Simulation summary

[diffusion Monte Carlo on cohesion (with LDA's fixed nodes, against r2SCAN)] ordered MgTe0.2Se0.8 [Immm]: DMC correction to E_coh = 0.02 eV/atom
[diffusion Monte Carlo on cohesion (with LDA's fixed nodes, against r2SCAN)] LiP [P21/c]: DMC correction to E_coh = -0.02 eV/atom
[diffusion Monte Carlo on cohesion (with LDA's fixed nodes, against r2SCAN)] monoclinic strontium orthosilicate: DMC correction to E_coh = -0.03 eV/atom
[diffusion Monte Carlo on cohesion (with LDA's fixed nodes, against r2SCAN+rVV10)] α-zirconium nitride iodide: DMC correction to E_coh = -0.04 eV/atom
[diffusion Monte Carlo on cohesion (with LDA's fixed nodes, against r2SCAN)] Na3SbTe3 [P213]: DMC correction to E_coh = 0.08 eV/atom
[diffusion Monte Carlo on cohesion (with LDA's fixed nodes, against r2SCAN)] rock salt strontium sulphide [Fm-3m]: DMC correction to E_coh = -0.09 eV/atom
[diffusion Monte Carlo on cohesion (with LDA's fixed nodes, against r2SCAN)] SrSiN2 [P21/c]: DMC correction to E_coh = 0.00 eV/atom
[diffusion Monte Carlo on cohesion (with LDA's fixed nodes, against r2SCAN)] rock salt barium monoxide: DMC correction to E_coh = -0.12 eV/atom